Relaxed structures from a DFT study of NO adsorbed on Si(110), with one H on each top Si atom

They can include metastable forms and reference structures, such as a clean host or a free molecule. Learned potentials proposed many of the starting structures, and made any amorphous part.

A slab (H24NOSi60, net moment 1 μB), relaxed in r2SCAN+rVV10 with the first 24 atoms held:
86
Lattice="11.531 0 0 0 10.8715 0 0 0 27" pbc="T T F"
H 0 0.874 5
H 3.844 0.874 5
H 7.687 0.874 5
H 1.922 3.203 5
H 5.766 3.203 5
H 9.609 3.203 5
H 0 6.309 5
H 3.844 6.309 5
H 7.687 6.309 5
H 1.922 8.639 5
H 5.766 8.639 5
H 9.609 8.639 5
Si 0 0 6.214
Si 3.844 0 6.214
Si 7.687 0 6.214
Si 1.922 4.077 6.214
Si 5.766 4.077 6.214
Si 9.609 4.077 6.214
Si 0 5.436 6.214
Si 3.844 5.436 6.214
Si 7.687 5.436 6.214
Si 1.922 9.513 6.214
Si 5.766 9.513 6.214
Si 9.609 9.513 6.214
Si 0 1.359 8.129
Si 3.844 1.359 8.129
Si 7.687 1.359 8.129
Si 1.922 2.717 8.127
Si 5.766 2.718 8.128
Si 9.609 2.718 8.129
Si 0 6.796 8.129
Si 3.844 6.796 8.128
Si 7.687 6.795 8.129
Si 1.922 8.154 8.129
Si 5.766 8.154 8.129
Si 9.609 8.154 8.129
Si 0.001 -0.001 10.048
Si 3.844 0 10.048
Si 7.686 0 10.049
Si 1.922 4.078 10.044
Si 5.766 4.077 10.046
Si 9.609 4.078 10.048
Si 0 5.436 10.048
Si 3.844 5.436 10.046
Si 7.687 5.436 10.048
Si 1.923 9.512 10.049
Si 5.765 9.512 10.049
Si 9.609 9.513 10.048
Si 0 1.359 11.967
Si 3.845 1.36 11.967
Si 7.686 1.36 11.968
Si 1.923 2.718 11.961
Si 5.766 2.721 11.967
Si 9.609 2.718 11.967
Si 0 6.797 11.967
Si 3.844 6.787 11.971
Si 7.687 6.796 11.967
Si 1.925 8.152 11.969
Si 5.763 8.152 11.969
Si 9.609 8.155 11.967
Si 1.918 4.084 13.872
Si 5.768 4.082 13.883
Si 9.608 4.086 13.878
Si 3.845 5.423 13.889
Si 7.687 5.428 13.877
Si 11.529 5.429 13.877
Si 1.923 9.522 13.879
Si 5.764 9.522 13.879
Si 9.609 9.522 13.877
Si 0.001 10.864 13.878
Si 3.843 10.867 13.88
Si 7.687 10.864 13.878
H 0 0.865 15.091
H 3.843 0.871 15.092
H 7.687 0.865 15.092
H 1.892 3.191 15.072
H 5.785 3.198 15.087
H 9.61 3.213 15.092
H 0.002 6.3 15.092
H 3.838 6.32 15.083
H 7.689 6.302 15.091
H 1.923 8.65 15.093
H 5.764 8.65 15.093
H 9.61 8.648 15.091
N 3.498 4.015 17.006
O 2.998 4.817 17.655

A slab (H24NOSi60, net moment 1 μB), relaxed in r2SCAN+rVV10 with the first 24 atoms held:
86
Lattice="11.531 0 0 0 10.8715 0 0 0 27" pbc="T T F"
H 0 0.874 5
H 3.844 0.874 5
H 7.687 0.874 5
H 1.922 3.203 5
H 5.766 3.203 5
H 9.609 3.203 5
H 0 6.309 5
H 3.844 6.309 5
H 7.687 6.309 5
H 1.922 8.639 5
H 5.766 8.639 5
H 9.609 8.639 5
Si 0 0 6.214
Si 3.844 0 6.214
Si 7.687 0 6.214
Si 1.922 4.077 6.214
Si 5.766 4.077 6.214
Si 9.609 4.077 6.214
Si 0 5.436 6.214
Si 3.844 5.436 6.214
Si 7.687 5.436 6.214
Si 1.922 9.513 6.214
Si 5.766 9.513 6.214
Si 9.609 9.513 6.214
Si 0 1.359 8.128
Si 3.844 1.359 8.129
Si 7.687 1.359 8.128
Si 1.922 2.718 8.129
Si 5.766 2.718 8.129
Si 9.609 2.718 8.128
Si 0 6.795 8.129
Si 3.844 6.795 8.128
Si 7.688 6.795 8.129
Si 1.922 8.153 8.128
Si 5.766 8.154 8.129
Si 9.609 8.154 8.129
Si 0 -0.001 10.046
Si 3.844 0 10.048
Si 7.688 0 10.047
Si 1.922 4.078 10.047
Si 5.766 4.078 10.048
Si 9.609 4.078 10.047
Si 0 5.437 10.048
Si 3.844 5.436 10.047
Si 7.688 5.437 10.049
Si 1.923 9.512 10.047
Si 5.766 9.512 10.048
Si 9.609 9.512 10.049
Si 0.001 1.359 11.965
Si 3.844 1.359 11.967
Si 7.687 1.358 11.966
Si 1.923 2.718 11.967
Si 5.766 2.719 11.967
Si 9.609 2.716 11.965
Si -0.001 6.797 11.968
Si 3.844 6.794 11.967
Si 7.689 6.795 11.97
Si 1.923 8.154 11.967
Si 5.766 8.153 11.968
Si 9.609 8.158 11.973
Si 1.923 4.085 13.878
Si 5.766 4.083 13.88
Si 9.611 4.086 13.872
Si 0.002 5.428 13.878
Si 3.845 5.427 13.878
Si 7.688 5.426 13.881
Si 1.923 9.521 13.878
Si 5.766 9.521 13.877
Si 9.609 9.527 13.885
Si 0.003 10.866 13.876
Si 3.845 10.863 13.878
Si 7.684 10.866 13.878
H 0.015 0.876 15.083
H 3.845 0.865 15.091
H 7.672 0.876 15.085
H 1.922 3.212 15.091
H 5.764 3.209 15.092
H 9.614 3.21 15.085
H 3.844 6.301 15.091
H 7.691 6.299 15.094
H 11.529 6.3 15.092
H 1.921 8.648 15.091
H 5.766 8.648 15.091
H 9.61 8.651 15.096
O 9.716 0.966 17.299
N 9.164 1.971 17.319

A slab (H24NOSi60, net moment 1 μB), relaxed in r2SCAN+rVV10 with the first 24 atoms held:
86
Lattice="11.531 0 0 0 10.8715 0 0 0 27" pbc="T T F"
H 0 0.874 5
H 3.844 0.874 5
H 7.687 0.874 5
H 1.922 3.203 5
H 5.766 3.203 5
H 9.609 3.203 5
H 0 6.309 5
H 3.844 6.309 5
H 7.687 6.309 5
H 1.922 8.639 5
H 5.766 8.639 5
H 9.609 8.639 5
Si 0 0 6.214
Si 3.844 0 6.214
Si 7.687 0 6.214
Si 1.922 4.077 6.214
Si 5.766 4.077 6.214
Si 9.609 4.077 6.214
Si 0 5.436 6.214
Si 3.844 5.436 6.214
Si 7.687 5.436 6.214
Si 1.922 9.513 6.214
Si 5.766 9.513 6.214
Si 9.609 9.513 6.214
Si 0 1.36 8.128
Si 3.844 1.36 8.129
Si 7.688 1.36 8.128
Si 1.922 2.718 8.129
Si 5.766 2.718 8.129
Si 9.609 2.718 8.129
Si 0 6.795 8.129
Si 3.844 6.795 8.129
Si 7.687 6.795 8.129
Si 1.922 8.153 8.127
Si 5.766 8.153 8.128
Si 9.609 8.153 8.129
Si 0 0.001 10.048
Si 3.844 0.001 10.048
Si 7.688 0.001 10.048
Si 1.923 4.075 10.049
Si 5.765 4.075 10.05
Si 9.609 4.077 10.047
Si 0.001 5.435 10.048
Si 3.844 5.436 10.048
Si 7.687 5.435 10.048
Si 1.922 9.514 10.044
Si 5.766 9.514 10.045
Si 9.609 9.514 10.048
Si 3.844 1.349 11.974
Si 0 1.361 11.967
Si 7.687 1.36 11.968
Si 1.925 2.716 11.97
Si 5.762 2.716 11.97
Si 9.609 2.719 11.967
Si 0 6.795 11.967
Si 3.845 6.797 11.966
Si 7.687 6.796 11.967
Si 1.922 8.155 11.962
Si 5.766 8.157 11.965
Si 9.609 8.154 11.967
Si 1.923 4.086 13.879
Si 5.765 4.087 13.879
Si 9.609 4.087 13.878
Si 0.001 5.428 13.877
Si 3.844 5.431 13.877
Si 7.687 5.429 13.878
Si 1.917 9.521 13.874
Si 5.77 9.517 13.88
Si 9.609 9.521 13.878
Si 3.845 10.856 13.894
Si 7.688 10.864 13.877
Si 11.529 10.865 13.878
H 0 0.866 15.092
H 3.842 0.876 15.091
H 7.688 0.865 15.091
H 1.924 3.215 15.094
H 5.764 3.215 15.094
H 9.61 3.213 15.091
H 0.002 6.302 15.091
H 3.844 6.307 15.089
H 7.686 6.302 15.092
H 1.888 8.624 15.071
H 5.794 8.627 15.079
H 9.609 8.648 15.091
N 3.558 9.252 17.009
O 4.026 8.27 17.369
